{"compound": "bare monoclinic-phase HfO2 (-111) substrate", "system": "surface O atom (bonded to 3 Hf, and to S of the adsorbate; 0.2 Å below the adsorbate-free surface's top heavy atom) beside reacted SF4 (split into F3S (on Hf and O) and F (on Hf)), θ = 0.76 nm⁻²", "method": "r2SCAN on r2SCAN+rVV10 geometries", "remark": "other products may be lower", "ground-state partial charge on O from Bader analysis [e]": -1.35, "Bader charge on core-ionised O, counting the hole's positive charge [e]": -0.80}